Computed values

compound & space group & method & phonon thermal conductivity κ$_{ph}$ in the direction where it is highest, from the Boltzmann equation with r2SCAN at room temperature [W/m-K] \\
\hline
triclinic Y$_{4}$Ti$_{3}$O$_{12}$ (yttrium titanium oxide) & P1, No. 1 & DFT-r2SCAN & 5.01 \\
Zn2SnSiP4 & I-4 & DFT-r2SCAN & 28.68 \\
MgHgCd2S4 & I-42m & r²SCAN+rVV10 & 2.25 \\
cubic Zr$_{3}$SnO$_{8}$ (zirconium tin oxide) & P-43m, No. 215 & DFT-r2SCAN & 4.17 \\